Computed values

low-density a-InGaZnO4 model with ρ = 5.53 g·cm⁻³, O atom (bonded to 1 In, 1 Ga and 2 Zn; to 1 Ga and 2 Zn without the defect; 3.70 Å from the defect) at an O vacancy (charge +2; the missing O was bonded to 2 In and 2 Zn; nearest metals In at 2.0 Å, Zn at 2.5 Å, In at 2.6 Å, Zn at 3.1 Å and Zn at 3.3 Å) by r2SCAN (remark: such values missed their lab check; a learned potential made the glass; includes a lasting rearrangement of the glass; the sign means little, as η is near 1) -> ¹⁷O quadrupolar coupling constant C_Q -3.08 MHz, ηQ 1